DFT results

tetragonal GeO2, vacancy on the Ge sublattice, net charge -4 e
functional: DFT (PBEsol)
remark: a lower structure may have been missed; this charge state may not be the stable one
oxygen–vacancy separation for the 6 closest oxygen atoms: 1.99 Å

monoclinic HfO2 (space group P21/c), vacancy on Hf's site, charge -4
functional: DFT (r2SCAN)
remark: a lower structure may have been missed; this charge state may not be the stable one
distance from the vacancy to the nearest O atom: 2.13 Å
vacancy–O distance (2nd nearest O atom): 2.17 Å
separation between the vacant lattice site and its 3rd nearest oxygen atom: 2.33 Å
distance of the 4th nearest oxygen atom from the vacant lattice site: 2.37 Å
distance of the 5th nearest oxygen atom from the vacant lattice site: 2.42 Å
distance of the 6th nearest oxygen atom from the vacant lattice site: 2.45 Å

bixbyite In2O3 (space group Ia-3, no. 206), vacancy on the In sublattice, In site with S6 symmetry, charge state -3
functional: hybrid DFT (HSE06)
remark: a lower structure may have been missed; this charge state may not be the stable one
oxygen–vacancy separation for the 6 closest oxygen atoms: 2.47 Å